When the reaction O-H* + SiHCl3 → O-SiCl3* + H2 (first ligand exchange) on α-cristobalite SiO2(101) with 4.9 single silanols per nm² (1.63 nm² cell) is calculated with HSE06-D3(BJ)//r2SCAN+rVV10 (remark: not checked against measurements), the adsorption energy before reaction (negative if bound) is -0.54 eV, the reaction energy (from the separated reactants to the separated products) is -1.25 eV, the reaction energy (from the separated reactants to the adsorbed products, before desorption) is -1.32 eV and the desorption energy of the gaseous product is 0.07 eV. We ran HSE06-D3(BJ)//r2SCAN+rVV10 on the reaction O-H* + AlCl3 → O-AlCl2* + HCl (first ligand exchange) on OH-terminated amorphous HfO2 (6.7 OH/nm²) (1.19 nm² supercell) (remark: not checked against measurements; a more strongly bound state lies off this path; one patch of a glass that a learned potential made) and found that its adsorption energy before reaction (negative if bound) is -2.94 eV.